α-quartz SiO2 [P3221], interstitial O next to interstitial O, charge +1, C1 but nearly C2 symmetry, local vibrational mode: the only one, mainly a stretch of O-O by HSE06 at r2SCAN's lattice (remark: its lab check passed, but had no case like this) => harmonic frequency 1881 cm^-1
the gas-phase dissociation SnMeI3⁻ → SnI3⁻ + CH3 by ωB97M-V//ωB97X-D3(BJ) (remark: not checked against measurements) => E_diss at 0 K 0.91 eV
the reaction Ru(CH3C(O)CC(CH3)O)(acac)* → Ru(acac)* + CH3C(O)CC(CH3)O* on Ru/Si-terminated CsCl-type RuSi(110), acac: acetylacetonate by r2SCAN+rVV10//rev-vdW-DF2 (remark: the same calculation in rev-vdW-DF2 missed its lab check; the saddle has no imaginary mode on a rigid slab) => activation energy from the adsorbed reactant 1.11 eV
the gas-phase dissociation MeCp → C6H6 (SMILES CC1=CC=C[C]1) + H, parent molecule: methylcyclopentadienyl radical by B2GP-PLYP-D3(BJ)//ωB97X-D3(BJ) (remark: not checked against measurements) => bond dissociation energy at 0 K 4.81 eV
Sc-doped layered hexagonal GaN (50% of cation sites, layers held flat), epitaxially strained to the (0001) plane of the wurtzite phase at -1% biaxial strain, single Ga24Sc24N48 SQS by DFT-PBEsol (remark: not checked against measurements) => lattice parameter a 3.347 Å, lattice parameter c 4.740 Å
a-In–Ga–Zn–O with cation ratio In:Ga:Zn = 1:3:6, O atom (bonded to 2 Ga and 1 Zn; to 3 Ga and 1 Zn without the defect; 3.55 Å from the defect) at an O vacancy (charge +2; the missing O was bonded to 1 Ga and 2 Zn; nearest metals Ga at 1.8 Å, Zn at 2.6 Å, Zn at 3.0 Å, Zn at 3.3 Å and Zn at 3.5 Å) by HSE06 on r2SCAN geometries (remark: such values missed their lab check; a learned potential made the glass; includes a lasting rearrangement of the glass) => oxygen-17 quadrupolar coupling C_Q 3.33 MHz
bare (100) face of TiN, O atom (bonded to Ti of the surface) of reacted N2O (split into N2 (on Ti) and O (on Ti)), adsorbate coverage of 0.86 per nm² by r2SCAN ΔSCF on r2SCAN+rVV10 geometries (remark: its lab check passed, but had no case like this; other products may be lower) => binding energy Eb of the oxygen 1s level with respect to the Fermi energy after calibration to one experimental line 528.95 eV
O-site H (H_O) in an amorphous InGaZnO4 model cooled at 3 K/ps, site mean, EF set to the CBM, μ values = ½E(O2) and ½E(H2) by DD-PBE0 (remark: a learned potential made the glass; not checked against measurements; some of its traps are shallow in r2SCAN, and may ionise in a larger cell) => ΔEf (charge -1) 4.27 eV
bare C54-TiSi2(001), F atom (bonded to Ti of the surface; one of 2 alike) of reacted F2 (split into 2 × F (on Ti)), coverage 0.64 per nm² by PBEsol ΔSCF on r2SCAN+rVV10 geometries (remark: not checked against measurements; the thin slab distorts; the surface is metastable, as it has a lower form; other products may be lower) => F 1s binding energy shift relative to F bonded to F in gas-phase F2, after adding the work function of the adsorbate-free surface -9.15 eV
a-In–Ga–Zn–O with cation ratio In:Ga:Zn = 2:3:1, O atom (bonded to 1 In, 1 Ga and 2 Zn at 1.90 to 2.15 Å), non-defective cell, melt-quench realization 2 by DFT (r2SCAN) (remark: such values missed their lab check; a learned potential made the glass) => oxygen-17 quadrupolar coupling C_Q 2.88 MHz, asymmetry ηQ of the quadrupole coupling tensor 0.75
Ca + Re system (two neutral atoms in free space), zero of energy at infinitely separated atoms, lowest electronic state obtained by scalar-relativistic r2SCAN (remark: not checked against measurements) => interatomic potential energy U(r) at r = 0.3 Å 8541.0 eV, interatomic potential energy U(r) at r = 0.35 Å 5707.8 eV, interatomic potential energy U(r) at r = 0.4 Å 3920.6 eV, interatomic potential energy U(r) at r = 0.45 Å 2746.9 eV, interatomic potential energy U(r) at r = 0.5 Å 1972.5 eV, interatomic potential energy U(r) at r = 0.6 Å 1088.4 eV
clean NiSi(010) surface (indexed in Pnma with b as the shortest axis), surface Ni atom (bonded to H and 5 Si, and to Ge of the adsorbate; 0.2 Å above the adsorbate-free surface's top heavy atom) beside intact adsorbed GeH4, adsorbate coverage of 0.89 per nm² by r2SCAN ΔSCF on r2SCAN+rVV10 geometries (remark: its lab check passed, but had no case like this; the thin slab distorts; the surface is metastable, as it has a lower form; partly dissociated, with a bond stretched by over 18%; at best metastable, as a reacted form is lower) => XPS chemical shift of Ni 2p3/2 from the substrate component -0.48 eV, ΔBE_initial(Ni 2p3/2) vs. substrate peak -0.26 eV, Ni 2p3/2 final-state shift vs. the substrate line -0.22 eV
gaseous GaMe2Cl, name: chlorodimethylgallium by ωB97M-V//ωB97X-D3(BJ) => C 2p character of the vertically ionized orbital 56 %, Cl 3p character of the vertically ionized orbital 31 %, r_rms of the orbital vacated on vertical ionisation 2.1 Å
bulk solid phase of AlF3 [R-3c], etch reaction AlF3(s) + 2 HCl(g) → AlFCl2(g) + 2 HF(g) by RPBE//r2SCAN+rVV10 (remark: only r2SCAN+rVV10 has a lab check's verdict) => overall energy of reaction per atom etched 2.21 eV
gaseous tetraisopropoxotitanium (Ti(OiPr)4), C atom (bonded to H, O and 2 C; one of 4 alike), isolated molecule by r2SCAN on r2SCAN+rVV10 geometries => ground-state Bader charge of C 0.60 e, Bader charge of C with the core hole (hole charge included) -0.51 e, CLS_max − CLS_min for C 1s over like atoms (initial state) 0.30 eV
amorphous In-Zn oxide (In:Zn = 1:2), H atom (neighbours Zn at 1.64 Å (which has 3 O), In at 2.10 Å (4 O); nearest O at 2.50 and 2.54 Å) with the most spin in its sphere at an O vacancy holding two H (charge +1; as two H on metals; the missing O was bonded to 1 In and 3 Zn; nearest metals Zn at 1.7 Å, In at 1.9 Å, Zn at 2.2 Å, Zn at 2.7 Å and In at 3.2 Å) by DFT (r2SCAN) (remark: a learned potential made the glass; this form is never the stable one in HSE06) => site-projected s spin magnetisation (PAW sphere) 0.132 electrons
gas-phase insertion TS for SiH4 + GeH2 → GeH3SiH3, on the singlet potential energy surface by ωB97X-D3(BJ) => length of the breaking Si–H bond 1.76 Å, Si-H Mayer bond order (breaking bond) 0.41, forming Si–Ge bond length 2.42 Å, Mayer bond order of the incipient Si···Ge bond 0.78, forming Ge–H bond length 1.72 Å, Mayer bond order of the incipient Ge···H bond 0.54
decomposition of surface-bound CH2CHCHCH2 to surface-bound CH2CHCCH2 and hydrogen adatom on Ir(111) by optB88-vdW//rev-vdW-DF2 (remark: the same calculation in rev-vdW-DF2 missed its lab check) => activation energy from the adsorbed reactant 0.39 eV, saddle-point energy with respect to the gaseous reactant -1.92 eV
3-layer stack of GaS in AbbA BaaB AbbA stacking, stacking listed bottom to top, anions in uppercase by DFT (LDA) (remark: not checked against measurements) => computed VBM–CBM gap 1.74 eV
gas-phase reaction AlH3(NMe3) + NH3 → AlH2(NH2)(NMe3) + H2 by ωB97M-V//PBE0-D3(BJ) (remark: not checked against measurements; the barrier from the reactants' complex may be much higher) => enthalpy of activation at 298 K (one step, relative to separated reactants) 71.6 kJ mol⁻¹, ΔG^‡ at 298 K, 1 bar for one step, referenced to isolated reactants 114 kJ mol⁻¹, ΔG^‡ at 500 K, 1 bar for one step, referenced to isolated reactants 143 kJ mol⁻¹, ΔG^‡ at 700 K, 1 bar for one step, referenced to isolated reactants 172 kJ mol⁻¹
a-In–Ga–Zn–O with cation ratio In:Ga:Zn = 3:1:2, Zn atom (bonded to 4 O; 2.34 Å from the defect) at interstitial H (charge -1; as H on metal; nearest metals In at 1.8 Å, Ga at 2.2 Å, Zn at 2.3 Å, In at 3.1 Å and In at 3.3 Å) by LAK on r2SCAN geometries (remark: such values missed their lab check; a learned potential made the glass; usually not the lowest form at this charge) => electric quadrupole interaction constant C_Q(⁶⁷Zn) 13.9 MHz
ScRu2 [P6_3/mmc], monocrystalline with (10-11) top facet, current flow along [-12-10], zero surface specularity by r2SCAN + a Boltzmann size-effect model (remark: not checked against measurements; its bulk resistivity comes from a calculation that missed its lab check) => film resistivity ρ at t = 5 nm, T = 295 K 88.2 μΩ cm, film resistivity ρ at t = 10 nm, T = 295 K 80.9 μΩ cm, film resistivity ρ at t = 20 nm, T = 295 K 77.4 μΩ cm
δ-ZnCl2(100), reaction Zn* + 2 Cl* + 2 CH3OH(g) → Zn vacancy + Zn(OCH3)2(g) + 2 HCl(g) at a top Zn atom (originally bonded to 4 Cl), 1.82 nm² cell by ωB97M-V//r2SCAN+rVV10 (remark: r2SCAN+rVV10 missed its lab check on which materials etch) => overall energy of reaction per atom etched 4.70 eV
H-capped germanium (100)-(2×1) surface, one H on each atom of the dimers, reaction Ge-H* + BuSH → Ge-SBu* + H2 (BuSH = butanethiol), in-plane cell area 1.28 nm², pressure of the gas 10 Pa by transition-state theory on ωB97M-V//r2SCAN+rVV10 (remark: r2SCAN+rVV10 missed its lab check on sticking probabilities) => Arrhenius activation energy of the surface reaction starting from the adsorbed state at 250 °C 2.09 eV, log10 of the surface reaction rate constant relative to the adsorbed state, k in s⁻¹, T = 250 °C -7.9, log10 of the rate constant of the reverse reaction in s⁻¹ at 250 °C -12.1, log10 of the reactive sticking coefficient at 250 °C -20.8